Calculated properties

crystal  space group  system  functional  remark  result
ordered AlSb₀.₇₅As₀.₂₅  P-43m  Cl on the Sb site, atomically ordered alloy  DD-RSH-CAM  spin-orbit coupling matters here, and is left out  trap level E_t − E_v (+2/0) 0.71 eV; trap depth E_c − E_t (+2/0) 0.77 eV
the reaction H2O2* → 2 OH* on Ir(111) precovered with 2.5 Me-amd per nm²  -  1.61 nm² cell, Me-amd: N,N'-dimethylacetamidinate  r2SCAN+rVV10//rev-vdW-DF2  not checked against measurements  reaction energy E_rxn, non-interacting separate adsorbates -2.46 eV
gas-phase proton-transfer reaction CrO₂Cl₂ + CH₃OH → CrO₂(CH₃O)Cl + HCl  -  -  ωB97X-D3(BJ)  -  entropy change of the reaction at 298 K and 1 bar -9.0 J/(mol K); zero-point vibrational energy contribution to the heat of reaction -9.9 kJ/mol
InP  F-43m  As on In's site at the In core of the 90° Shockley partial, Burgers vector 1/6⟨112⟩, line along ⟨110⟩, glide plane (111), core structure: glide set, with the double-period reconstruction, one defect per 16.7 Å of line  r2SCAN  not checked against measurements  (+2/+1) transition level above the bulk valence band maximum for the defect in bulk material 0.32 eV; (+1/0) transition level above the bulk valence band maximum for the defect in bulk material 0.64 eV
amorphous phase of In-Ga-Zn-O with 2:1:2 cation stoichiometry  -  O atom (bonded to 3 In and 1 Zn; 3.95 Å from the defect) at interstitial H (charge -1; as H on metal; nearest metals Zn at 1.6 Å, In at 1.9 Å, Ga at 3.4 Å, Zn at 3.5 Å and Zn at 3.5 Å)  r2SCAN  such values missed their lab check; a learned potential made the glass; usually not the lowest form at this charge  ¹⁷O NMR quadrupolar coupling parameter C_Q -2.50 MHz; quadrupolar asymmetry parameter η_Q 0.68
adsorbate-free anatase TiO₂(101)  -  reaction Ti* + 2 Ga(CH3)3(g) → [2 Ga in Ti's place, with 2 CH3 adsorbed]* + Ti(CH3)4(g) at a top Ti atom (originally bonded to 5 O), cell area 1.55 nm²  r2SCAN+rVV10  not checked against measurements; a state may be metastable  calculated reaction energy of the conversion reaction 2.02 eV
zirconium diboride  P6/mmm  vacancy-assisted Ag migration, Zr-site species + V_Zr pair, chemical-potential range cut off by elemental precipitation or spontaneous vacancies, stability against other compounds not imposed  r2SCAN  this method missed its lab check; may not be converged with the cell's size; diffusion in real samples may be far faster  diffusion activation energy at the equilibrium vacancy concentration under Zr-rich conditions 9.85 eV; diffusion activation energy at the equilibrium vacancy concentration under B-rich conditions 6.65 eV
2×1-reconstructed Si(100) slab with both atoms of every dimer singly H-terminated  -  C atom (in C8H18N2Ni; bonded to 2 N and C) of the adsorbed product of the step Si-H* + Ni(iPr-amd)2 → Si-Ni(iPr-amd)* + HiPr-amd (iPr-amd = N,N'-diisopropylacetamidinato), adsorption density 0.85 nm⁻²  r2SCAN ΔSCF on r2SCAN+rVV10 geometries  not checked against measurements; the product may have lower forms  C 1s XPS shift due to initial-state effects, relative to C with 4 bonded H neighbors in CH₄ vapor 3.47 eV
4H-silicon carbide  -  complex of vanadium on the Si site and a missing Si atom, first defect on the hexagonal (h) and second on the cubic (k) Si site, net magnetic moment 2 μB when the charge is -1 and 1 μB when it is -2  r2SCAN + one-dimensional multiphonon theory with HSE06 coupling  the spin is unsure; from an extrapolated curve; such values missed their lab check badly, and real capture can be far faster  σ_n (direct multiphonon, 300 K, q = -1) 1.1e-18 cm²
clean (-111) facet of m-ZrO₂  -  gain peak (mostly the rock of CH3 bonded to N; the highest in wavenumber of 3 such) in the infrared difference spectrum (after less before, reacting groups only, field normal to the surface, 20 cm-1 line width) of the step SiMe3(NMe2) → SiMe3* + NMe2*, simulation cell of 1.3 nm²  r2SCAN+rVV10  not checked against measurements; the product may have lower forms  ΔI_IR gained per cell (equal-height single line) 4.8 km/mol
amorphous In-Ga oxide (In:Ga = 1:2)  -  O atom (bonded to 3 Ga; 2.63 Å from the defect) at an O vacancy holding one H (charge -1; as H on metal; the missing O was bonded to 2 In and 2 Ga; nearest metals In at 1.8 Å, Ga at 2.0 Å, In at 2.1 Å, Ga at 2.5 Å and Ga at 3.7 Å)  r2SCAN  such values missed their lab check; a learned potential made the glass; metals trap two of the electrons, and in HSE06 such forms are almost never as stable as charge +1  ¹⁷O NMR quadrupolar coupling parameter C_Q 6.27 MHz; quadrupolar asymmetry parameter η_Q 0.27
Al(EtCp)(CH3) adsorbed on Al-terminated NiAl(100)  -  -  optB88-vdW//rev-vdW-DF2  the same calculation in rev-vdW-DF2 missed its lab check; an adsorbate's ring lies on the surface, and has nearly left its metal; some starts fell apart, so it may be short-lived  formation energy, ΔE_form, using solid Al, CH₄ gas and H₂ gas as references 5.06 eV
amorphous In-Ga-Zn oxide (In:Ga:Zn = 5:1:6)  -  O atom (bonded to 2 In and 1 Zn; 3.12 Å from the defect) at an O vacancy holding one H (charge -1; as H on metal; the missing O was bonded to 2 In and 1 Ga; nearest metals Ga at 1.6 Å, In at 1.7 Å, In at 2.4 Å, Zn at 3.3 Å and Zn at 3.7 Å)  HSE06 on r2SCAN geometries  such values missed their lab check; a learned potential made the glass; it may ionize in a larger cell; metals trap two of the electrons, and in HSE06 such forms are almost never as stable as charge +1  ¹⁷O NMR quadrupolar coupling parameter C_Q 6.31 MHz
alpha-quartz silica  P3₂21  complex of Mg on the Si site and a missing O atom, net magnetization 0 μB (q = 0), 1 μB (q = -1), metastable geometry for q = -1  HISS + one-dimensional multiphonon theory with HSE06 coupling  one vibration describes it poorly; from an extrapolated curve; such values missed their lab check badly, and real capture can be far faster  σ_n (direct multiphonon, 300 K, q = 0) 2.4e-18 cm²
wurtzite ZnO  P63mc  Ag on Zn's site next to a vacancy of O, net spin 1 μB at charge 0 and 0 μB at charge -1  HISS  one charge is never the lowest (negative U); such values missed their lab check  relaxation energy in charge state 0, from the equilibrium geometry of charge state -1 0.93 eV; S_HR in charge state 0, from the geometry of charge state -1 42; accepting-mode phonon energy ħΩ for charge state 0, along the 0/-1 configuration coordinate 19 meV; relaxation energy in charge state -1, from the equilibrium geometry of charge state 0 0.98 eV; S_HR in charge state -1, from the geometry of charge state 0 36; accepting-mode phonon energy ħΩ for charge state -1, along the 0/-1 configuration coordinate 23 meV
bare monoclinic HfO2(-111)  -  reaction MoCl5 → MoCl4* + Cl* (dissociative adsorption), 1.31 nm² cell  RPBE//r2SCAN+rVV10  not checked against measurements; the product has a lower form  reaction energy with the separated reactants as the zero of energy, to the product -1.24 eV